Simulation summary

crystal  symmetry  case  method  remark  result
4H-carborundum  -  B_{i} defect, net spin 0 μB at charge +3 and 1 μB at charge +2, in a metastable form at charge +3  HSE  such energies were too low in their lab check  vertical emission energy for radiative electron capture at charge state +3 1.88 eV; vertical optical transition energy for electron ionization at q = +2 2.88 eV; vertical emission energy for radiative capture of a hole by the defect in charge state +2 0.26 eV; vertical optical ionization energy, hole to the valence band, initial charge state +3 1.26 eV
monoclinic hafnium dioxide  P21/c  H_{i}–N_{i} pair, net spin 1 μB at charge +1 and 0 μB at charge 0, in a metastable form at charge +1  HISS  one charge is never the lowest (negative U); such values missed their lab check  vertical emission energy for radiative electron capture at charge state +1 2.70 eV; vertical optical transition energy for electron ionization at q = 0 6.32 eV